Q: What does PET-OMat-S (machine-learned potential) give for UNi₅ intermetallic in F4̄3m (ε_biax = +1.5% in the (111) plane)?
A: The energy relative to the unstrained cell is 5.861 meV/atom and the mean in-plane stress, positive in tension is 4.701 GPa.